| crystal | symmetry | case | functional | formation energy [eV] |
|---|---|---|---|---|
| Mg2Ag5Zn5 | C2/m | neutral Zn vacancy, Zn-rich | r2SCAN+rVV10 | 0.52 |
| stetindite (CeSiO4) | - | neutral Si monovacancy (VSi), silicon-rich environment | DFT-r2SCAN | 12.07 |
| monoclinic MoMnSr2O6 | P2_1/c | neutral O monovacancy (VO), oxygen-rich environment | r2SCAN+U | 4.16 |
| CuZn2AlSe4 | I-4 | neutral Se vacancy, Se-rich | DFT-r2SCAN | 3.67 |
| orthorhombic CdMg2Se3 | Cmc2_1 | neutral Se monovacancy (VSe), selenium-rich environment | r2SCAN+rVV10 | 3.48 |
| 1T-HfS2 | P-3m1 | neutral S vacancy, S-rich | r2SCAN+rVV10 | 4.19 |
| orthorhombic Fe6DyGe6 | Cmcm | neutral Fe monovacancy (VFe), iron-rich environment | DFT-r2SCAN | 1.06 |
| monoclinic HgAg2SiTe3Se | Cm | neutral Se monovacancy (VSe), selenium-rich environment | r2SCAN+rVV10 | 1.72 |
| orthorhombic GaInS3 | Cmc2_1 | neutral S monovacancy (VS), sulfur-rich environment | r2SCAN+rVV10 | 2.41 |
| hexagonal Ga2CuAgO4 | P-6m2 | neutral O monovacancy (VO), oxygen-rich environment | DFT-r2SCAN | 4.25 |
| cubic Ti2Er2O7 | Fd-3m | neutral O monovacancy (VO), oxygen-rich environment | r2SCANh | 5.35 |
| orthorhombic CuNd2KS4 | Cmcm | neutral S monovacancy (VS), sulfur-rich environment | r2SCAN+rVV10 | 4.09 |